Calculated properties

Within HSE06@PBE, a sheet of HfSn2S6 (space group C2/m) (2 layers) is found to have an electron affinity of 5.35 eV. Within RPBE, orthorhombic HgMg<sub>2</sub>Se<sub>3</sub> (space group Imm2) is found to have a volume of 29.6 Å³/atom. The (100) surface of lautite (CuAsS) (space group Pnma) (22.3 Å film) was studied in r2SCAN meta-GGA, where its ionization potential equals 4.30 eV. Within PBE+D3, rhombohedral CdHgSSe(11-20) surface (space group R3m) (4.3-Å-thick slab) is found to have an electron affinity of 4.07 eV. Within PBE0, AlInPSb (space group Cm) is found to have a calculated band gap of 1.85 eV. Within DFT (PBEsol), orthorhombic Ga<sub>2</sub>AlPAs<sub>2</sub>(010) surface (space group Imm2) (17.8-Å-thick slab) is found to have a calculated band gap of 0.80 eV. The (110) surface of LiNiCdIn (space group F-43m) (9.0 Å film) was studied in PW91, where its calculated band gap equals 0.00 eV. Within MACE-MPA-0+D3(BJ) (machine-learned potential), a neutral lanthanum vacancy in rhombohedral La<sub>2</sub>PbSnO<sub>6</sub> (space group R-3) (pure-element reservoirs, 30-atom supercell) is found to have a formation energy of 8.75 eV.